DFT results

r2SCAN+rVV10 predicts that GaTlSeTe (P-3m1) (remark: doubtful: it includes the strain energy of another functional's geometry) has an E_f of -0.3 eV per atom.